| Crystal | Symmetry | System | Theory | Result | experiment |
|---|---|---|---|---|---|
| HfS2Se2Sn | - | 2D form, uniaxial ΔL/L_0 = -3% along the in-plane direction orthogonal to a shortest lattice vector | DFT (PBE) | lattice constant a 3.762 Å; lattice constant b 6.409 Å; mean distance to the nearest neighbour 2.590 Å; height between the outermost atoms 3.139 Å; shortest distance from S to its first shell of neighbours 2.507 Å; longest distance from S to its first shell of neighbours 2.707 Å | - |
| Fe7Ru | P-6m2 | at 16 GPa | r2SCAN meta-GGA | lattice constant a 4.881 Å; lattice constant c 3.846 Å; density 10.30 g/cm³; mean distance to the nearest neighbour 2.370 Å; shortest distance from Fe to its first shell of neighbours 2.350 Å; longest distance from Fe to its first shell of neighbours 2.531 Å | - |
| C5Ge3Si8 | No. 8 | -1.2% uniaxial deformation along [001] | r2SCAN meta-GGA | lattice constant a 22.89 Å; lattice constant b 3.346 Å; lattice constant c 5.881 Å; density 3.828 g/cm³; mean distance to the nearest neighbour 1.986 Å; shortest distance from Ge to its first shell of neighbours 2.238 Å | - |
| Co2Mn | No. 164 | +1% uniaxial deformation along [1-100] | DFT (PBEsol) | lattice constant a 2.438 Å; lattice constant c 5.948 Å; density 9.432 g/cm³; mean distance to the nearest neighbour 2.406 Å; shortest distance from Co to its first shell of neighbours 2.406 Å; longest distance from Co to its first shell of neighbours 2.473 Å | - |
| MgO4SiZn | No. 12 | -1% uniaxial deformation along [010] | r2SCAN meta-GGA | lattice constant a 10.35 Å; lattice constant b 5.884 Å; lattice constant c 4.811 Å; density 4.123 g/cm³; mean distance to the nearest neighbour 1.768 Å; shortest distance from O to its first shell of neighbours 1.616 Å | - |
| In2PAs | Pm | -0.5% biaxial strain in the (001) plane | DFT (PBEsol) | lattice constant a 7.290 Å; lattice constant b 4.209 Å; lattice constant c 10.40 Å; density 5.238 g/cm³; mean distance to the nearest neighbour 2.569 Å; shortest distance from In to its first shell of neighbours 2.546 Å | - |
| Hf5N6Zr | No. 187 | - | r2SCAN meta-GGA | lattice constant a 3.142 Å; lattice constant c 16.28 Å; density 12.74 g/cm³; mean distance to the nearest neighbour 2.260 Å; shortest distance from Hf to its first shell of neighbours 2.251 Å; longest distance from Hf to its first shell of neighbours 2.266 Å | - |
| cubic perovskite AlLaO3 | - | (111) biaxial strain, ε = -1% | DFT (PBEsol) | lattice constant a 3.753 Å; density 6.721 g/cm³; mean distance to the nearest neighbour 2.029 Å; shortest distance from O to its first shell of neighbours 1.876 Å; longest distance from O to its first shell of neighbours 1.876 Å; strain normal to the (111) plane 0.494 % | unstrained AlLaO3 (cubic, Pm-3m): a = 3.792 Å (cubic cell); unstrained AlLaO3 (perovskite, R-3c): density = 6.532 g/cm³ (from unit-cell volume) |
| Al2O3 | R3m | -2% biaxial strain in the (0001) plane | DFT (PBE) | lattice constant a 2.980 Å; lattice constant c 17.70 Å; density 3.733 g/cm³; mean distance to the nearest neighbour 1.864 Å; shortest distance from O to its first shell of neighbours 1.721 Å; longest distance from O to its first shell of neighbours 2.006 Å | unstrained Al2O3 (corundum, R-3c): density = 4 g/cm³ (ruby) |
| TiTaSiGe | Pmmm | +2.25% biaxial strain in the (001) plane | DFT (PBEsol) | lattice constant a 3.653 Å; lattice constant b 4.694 Å; lattice constant c 7.359 Å; density 8.671 g/cm³; mean distance to the nearest neighbour 2.578 Å; shortest distance from Ta to its first shell of neighbours 2.621 Å | - |
| S2Ta | - | 2D form | DFT (PBE) | lattice constant a 3.341 Å; mean distance to the nearest neighbour 2.483 Å; height between the outermost atoms 3.126 Å; shortest distance from Ta to its first shell of neighbours 2.483 Å; longest distance from Ta to its first shell of neighbours 2.483 Å | - |
| Y2ScGaN4 | R-3m | -3% uniaxial strain along [1-100] | r2SCAN meta-GGA | lattice constant a 3.252 Å; lattice constant c 31.85 Å; density 5.817 g/cm³; mean distance to the nearest neighbour 2.194 Å; shortest distance from Y to its first shell of neighbours 2.318 Å; longest distance from Y to its first shell of neighbours 2.403 Å | - |